When nickel at the silicon position in Hf₂Zr₂Si₄Se₃S (space group Cm, No. 8) (substitution level 1/16) is calculated with DFT-LDA (remark: doubtful: it includes the strain energy of another functional's geometry), the substitution energy E_sub is 1.47 eV.